Q: What does DFT-PBEsol give for zirconium(IV) sulfide (ZrS<sub>2</sub>) in P2<sub>1</sub>/c (+2.4% biaxial strain in the (001) plane, other dimensions held)?
A: The directional harmonic mean hole mass ⟨1/m<sub>h</sub>*⟩⁻¹ is 0.470 m_0, the strain energy is 13.33 meV atom⁻¹ and the ⟨σ<sub>∥</sub>⟩ (tension positive) is 4.411 GPa.

Task: estimate the DFT-PBE result for SnC<sub>2</sub>Si<sub>9</sub> in P3.
Answer: directional harmonic mean hole mass ⟨1/m<sub>h</sub>*⟩⁻¹ 0.324 m_0

Task: estimate the DFT-PBEsol result for NaPbI3 in Pm-3m.
Answer: directional harmonic mean hole mass ⟨1/m<sub>h</sub>*⟩⁻¹ 0.129 m_0

Task: estimate the DFT-PBE result for cubic perovskite KTO (-4.5% uniaxial strain along [111], other dimensions held) (remark: doubtful).
Answer: directional harmonic mean hole mass ⟨1/m<sub>h</sub>*⟩⁻¹ 1.488 m_0